Simulation summary

In2ZnGeO6 in P-3m1 was studied in MACE-MPA-0+D3(BJ) (machine-learned potential), where its minimum optical phonon frequency ω_min at the Γ point (imaginary modes negative) equals -32.71 cm-1.
Within DFT (PBEsol), scandium titanium nitride (ScTi2N3) in P-3m1 is found to have a bulk modulus K of 270 GPa.
Within PET-MAD-S 1.6 (machine-learned potential), PbLi2GeS3Se in Cm ((010) plane strained biaxially by +2%) is found to have a strain-induced change in total energy of 3.310 meV atom⁻¹ and an avg. in-plane stress (+ = tension) of 1.174 GPa.
CO2 in C2 was studied in MVS, where its theoretical VBM–CBM gap equals 8.79 eV.
LaSb2B2N in I4/mmm was studied in LAK, where its theoretical VBM–CBM gap equals 0.00 eV.
Within HSE06 hybrid DFT, magnesium cadmium mercury telluride (MgCd4Hg3Te8) in P3m1 is found to have a theoretical VBM–CBM gap of 0.78 eV.
Within QSGW, CsLi2P in R-3m is found to have a theoretical minimum vertical band gap of 2.086 eV.
MgPt2In in I4/mmm (+1.5% biaxial strain in the (001) plane) was studied in r2SCAN meta-GGA, where its minimum optical phonon frequency ω_min at the Γ point (imaginary modes negative) equals 74.68 cm-1.
the Rh-Cu-Al compound RhCu2Al2 in Cm was studied in r2SCAN+rVV10+SOC, where its formation enthalpy equals -0.47 eV per atom.
molybdenum tin lead oxide (Mo4SnPb3O16) in R3 was studied in DFT (PBEsol), where its theoretical VBM–CBM gap equals 3.13 eV.
full-Heusler Fe2TiGe in Fm-3m was studied in DFT (PBEsol), where its formation enthalpy equals -0.58 eV per atom.
magnesium zinc oxide (Mg2ZnO3) in Immm (2 GPa) was studied in PET-OMat-S (machine-learned potential), where its lattice thermal conductivity (κ_xx + κ_yy + κ_zz)/3 at 300 K equals 14.41 W/(m K) and its directionally averaged lattice thermal conductivity at 300 K without isotope scattering equals 14.73 W/(m K).
cesium rubidium magnesium hydride (Cs2RbMg3H9) in R-3m was studied in r2SCAN meta-GGA, where its hole effective mass (harmonic mean over directions) equals 1.173 m0, its maximum phonon frequency at Γ (simulation cell) equals 1256 cm-1 and its formation energy referenced to the R-3m phases of CsMgH3 and RbMgH3 equals 0.681 meV atom⁻¹.
Within r2SCAN+rVV10, MoSTe in R3m is found to have an average volume per atom of 21.3 Å³/atom.
Within DFT (PBEsol), ZnMgSeTe in R3m is found to have a low-frequency dielectric constant of 9.2.
CaZn2Si2 in I4/mmm was studied in HSE06 hybrid DFT, where its theoretical VBM–CBM gap equals 0.00 eV.
lanthanum indium fluoride (LaInF6) in Fm-3m (+2% biaxial strain parallel to (001), zero out-of-plane strain) was studied in r2SCAN meta-GGA (remark: without LO-TO splitting), where its highest-frequency Γ mode without LO–TO splitting equals 555 cm-1.
Within rev-vdW-DF2, Al5PAs4 in I-4m2 is found to have a hole effective mass (harmonic mean over directions) of 0.254 m0, a Hill-averaged shear modulus G_H of 41.80 GPa, a Young's modulus E in the Hill approximation of 104.7 GPa, an elastic constant C11 of 134.4 GPa and an elastic constant C12 of 25.94 GPa.
Within GW (G0W0 from r2SCAN), PtSnS3Te in Pm is found to have a theoretical VBM–CBM gap of 1.30 eV.
Within DFT (PBEsol), cadmium zinc sulfide (CdZn3S4) in Amm2 (remark: without LO-TO splitting) is found to have a highest-frequency Γ mode without LO–TO splitting of 331 cm-1.
GeZr4S3Se7 in P3m1 was studied in vdW-DF2, where its average volume per atom equals 27.1 Å³/atom.
Al2Cs2P2S in C2/m was studied in DFT (PBEsol), where its low-frequency dielectric constant equals 10.9.
potassium sodium lithium selenide (KNaLi2Se2) in P4mm was studied in DFT (PBEsol), where its average volume per atom equals 21.9 Å³/atom.
Within HSE06 hybrid DFT, copper germanide (Cu2Ge) in Fm-3m (remark: without LO-TO splitting) is found to have a highest-frequency Γ mode without LO–TO splitting of 214 cm-1.